Calculated properties

## gas-phase dissociation Si(nPr)(OMe)2⁻ → Si(OMe)2 + nPr⁻
ωB97M-V//ωB97X-D3(BJ) results
remark: not checked against measurements
dissociation energy at 0 K: 2.78 eV

## gas-phase fragmentation of WI5⁺ to I⁺ and neutral WI4
ωB97M-V//ωB97X-D3(BJ) results
remark: not checked against measurements; includes a large, rough spin-orbit shift; unsure, as CCSD(T) disagrees; a ground state's spin is unsure; the ion may have a lower form
dissociation energy at 0 K: 3.05 eV

## gas-phase H-loss channel [SiH2(NH2)2]⁺ → [SiH(NH2)2]⁺ + H
ωB97M-V//ωB97X-D3(BJ) results
remark: not checked against measurements
dissociation energy at 0 K: 0.68 eV

## gas-phase H-loss channel [Si2H4]⁺ → [Si2H3]⁺ + H, parent molecule: disilene
ωB97M-V//ωB97X-D3(BJ) results
remark: not checked against measurements
dissociation energy at 0 K: 2.77 eV

## gas-phase dissociation Ru(CO)4(NMe3)⁺ → Ru(CO)3(NMe3) + CO⁺
ωB97M-V//ωB97X-D3(BJ) results
remark: not checked against measurements
dissociation energy at 0 K: 8.82 eV

## the gas-phase dissociation Mo(CO)4(NH3)⁺ → Mo(CO)3(NH3) + CO⁺
ωB97M-V//ωB97X-D3(BJ) results
remark: not checked against measurements; far from the other functionals
dissociation energy at 0 K: 8.62 eV

## the gas-phase dissociation SrCp2⁻ → SrCp⁻ + Cp
ωB97M-V//ωB97X-D3(BJ) results
remark: not checked against measurements
dissociation energy at 0 K: 3.28 eV

## gas-phase dissociation AlCl(NEt2)⁻ → Al(NEt2) + Cl⁻
ωB97M-V//ωB97X-D3(BJ) results
remark: not checked against measurements
dissociation energy at 0 K: 1.49 eV

## the gas-phase dissociation MoCpH(CO)3⁺ → MoH(CO)3 + Cp⁺
ωB97M-V//ωB97X-D3(BJ) results
remark: not checked against measurements
dissociation energy at 0 K: 5.93 eV

## gas-phase dissociation GeMe2(CF3)⁻ → GeMe2⁻ + CF3
ωB97M-V//ωB97X-D3(BJ) results
remark: not checked against measurements
dissociation energy at 0 K: 3.75 eV

## gas-phase dissociation TaF5(SMe2)⁺ (in loosely held pieces) → TaF4(SMe2) + F⁺
ωB97M-V//ωB97X-D3(BJ) results
remark: not checked against measurements
dissociation energy at 0 K: 14.39 eV

## the gas-phase dissociation AlH(CF3)⁻ → Al(CF3)⁻ + H
ωB97M-V//ωB97X-D3(BJ) results
remark: not checked against measurements
dissociation energy at 0 K: 3.12 eV